According to r2SCAN, CaTl2Pb (space group P4/mmm) has a density of 9.50 g/cm³, an energy above competing phases of 6 meV/atom, a cohesive energy of 2.59 eV/atom and a states at Fermi level of 0.56 per eV per atom.
At the r2SCAN+rVV10 level, Ba3PI3 (space group Pm-3m) shows a density of 4.34 g/cm³, an energy above competing phases of 102 meV/atom and a cohesive energy of 3.86 eV/atom.
According to r2SCAN+rVV10, SrGeSeS (space group P2_1) has a density of 4.43 g/cm³, an energy above competing phases of 40 meV/atom and a cohesive energy of 4.30 eV/atom.
At the r2SCAN level, Bi12PoO20 (space group I23) shows a density of 9.16 g/cm³, an energy above competing phases of 23 meV/atom and a cohesive energy of 3.86 eV/atom.
According to r2SCAN+rVV10, LiAlH4 (space group P2_1/c) has a density of 1.25 g/cm³, an energy above competing phases of -8 meV/atom and a cohesive energy of 2.69 eV/atom. Measurements on LiAlH4 (phase not stated) find a density of 0.917 g/cm³ (298 K, monoclinic).
According to r2SCAN, Na2AsH (space group Cmcm) has a density of 2.33 g/cm³ and an energy above competing phases of -38 meV/atom.
At the r2SCAN+rVV10 level, KB2F7 (space group C2) shows a density of 2.22 g/cm³ and a cohesive energy of 5.12 eV/atom.
According to r2SCAN, HfBeSi (space group P6_3/mmc) has a density of 8.52 g/cm³, an energy above competing phases of -89 meV/atom, a cohesive energy of 5.63 eV/atom and a states at Fermi level of 0.12 per eV per atom.